{"compound": "PoO(OH)F", "space_group": "P2_12_12_1", "method": "HSE06 with spin-orbit coupling", "Rashba parameter at the conduction band minimum (HSE06) [eV Å]": 0.46, "single-axis share of the spin texture at the conduction band minimum in HSE06 [%]": 57, "overall weight of one spin axis in the CB-edge spin texture with the HSE06 hybrid functional [%]": 47, "valence-band-edge valley splitting calculated with HSE06 [meV]": 0.000, "Eg^dir − Eg (HSE06+SOC) [eV]": 0.00}
{"compound": "TlBiO2", "space_group": "P2", "method": "HSE06 with spin-orbit coupling", "Rashba parameter at the conduction band minimum (HSE06) [eV Å]": 0.72, "single-axis share of the spin texture at the conduction band minimum in HSE06 [%]": 99, "overall weight of one spin axis in the CB-edge spin texture with the HSE06 hybrid functional [%]": 99, "valence-band-edge valley splitting calculated with HSE06 [meV]": 0.000, "Eg^dir − Eg (HSE06+SOC) [eV]": 0.17}